With PBEsol, we obtain for a neutral Ge vacancy (next to 8 Nb and 2 W) in Nb4WGe3 [C2/c] (32-atom cell) a N(E) within ~0.4 eV of E_F of 0.582 states/eV per atom.
With BEEF-vdW, we obtain for Fr3RbAg4 [Pmmm] a N(E) within ~0.4 eV of E_F of 0.083 states/eV per atom.